Si₇C (#215) | DFT-r2SCAN | mass density: 2.50 g/cm³ | energy above the lowest-energy combination of other phases: 261 meV atom⁻¹ | cohesive energy per atom: 4.85 eV/atom | density of states at the Fermi level: 0.02 per eV per atom
RuCuO₄ (#109) | DFT-r2SCAN | formation energy from the elements: -0.86 eV/atom